First-principles data

We ran PET-MAD-S 1.6 (machine-learned potential) on lanthanum oxyorthosilicate (space group I4₁/amd) and found that its modulus of rigidity (Hill average) is 47.87 GPa, its modulus of elasticity (Hill average) is 127.2 GPa, its elastic modulus C11 is 216.8 GPa, its elastic modulus C12 is 114.9 GPa, its elastic modulus C13 is 88.21 GPa and its elastic modulus C33 is 140.0 GPa.
We ran r²SCAN on ordered Ba₀.₅Ca₀.₅F₂ (space group Cmcm) (remark: without LO-TO splitting) and found that its highest optical phonon frequency at Γ is 523 cm-1.
When ordered Ga₀.₂₅In₀.₇₅N (space group Pmn2₁) is calculated with HSE, the calculated bandgap energy is 1.15 eV.
We ran PET-MAD-S 1.6 (machine-learned potential) on In₂AlSbAs₂ (space group P3m1) and found that its modulus of rigidity (Hill average) is 26.23 GPa, its modulus of elasticity (Hill average) is 67.89 GPa, its elastic modulus C11 is 91.53 GPa, its elastic modulus C12 is 36.81 GPa, its elastic modulus C13 is 32.88 GPa and its elastic modulus C33 is 107.2 GPa.
When Ba2SrMg (space group F-43m) is calculated with HSE, the modulus of rigidity (Hill average) is 7.66 GPa, the modulus of elasticity (Hill average) is 18.81 GPa, the elastic modulus C11 is 16.52 GPa, the elastic modulus C12 is 9.02 GPa, the elastic modulus C44 is 12.31 GPa and the Voigt-Reuss-Hill Poisson ratio ν_VRH is 0.228.
When ZnPb₂Br₅Cl (space group Cm) is calculated with PBEsol+D3(BJ), the harmonic average of the effective mass of holes over crystal directions is 1.030 m_e.
When ordered Hg₀.₄Zn₀.₆S₀.₄Te₀.₆ (space group Imm2) is calculated with HISS, the calculated bandgap energy is 1.06 eV.
When CsAlBiH (space group P3m1) is calculated with SCAN0, the volume is 29.7 A^3/atom.
When TlAlCl₂F₄ (space group C2/m) (on the lattice of TlGaCl2F4) is calculated with r²SCAN, the mean nearest-neighbour (NN) spacing is 1.995 Å and the mean distance d_avg of the 4 nearest atoms from the Al site is 1.768 Å.
When BaMg₂S₃ (space group P-3m1) is calculated with GGA-PBEsol, the elastic modulus C13 is 41.79 GPa, the elastic modulus C33 is 122.8 GPa, the elastic modulus C44 is 40.56 GPa, the Voigt-Reuss-Hill Poisson ratio ν_VRH is 0.273, the polycrystalline longitudinal sound velocity is 5.461 km/s and the S-wave velocity of the polycrystalline material is 3.052 km/s.
When ordered ZnZr₀.₅Ti₀.₅O₃ (space group R3) is calculated with r²SCAN (remark: without LO-TO splitting), the highest optical phonon frequency at Γ is 756 cm-1.
When RbPbH₂ (space group C2) is calculated with r2SCAN+SOC (remark: doubtful), the harmonic average of the effective mass of holes over crystal directions is 1.453 m_e.